Computed values

We ran GGA-PBEsol on orthorhombic Ni4B3 (space group Pnma) ((010) biaxial strain, ε = +0.8%) and found that its d_max from B to its first coordination shell is 2.410 Å and its out-of-plane strain ε⊥ for the (010) orientation is -0.933 %.